[hybrid DFT (HSE06)] Mg6TiO8 [Fm-3m], +2% uniaxial strain along [001]: calculated band gap = 5.52 eV